DFT results

## the reaction RuHF4* + H* → RuF4* + H2* on Ru(0001)
r2SCAN+rVV10//rev-vdW-DF2 results
remark: this method puts whole depositions too far uphill
reaction energy at infinite separation of the adsorbed species: 0.30 eV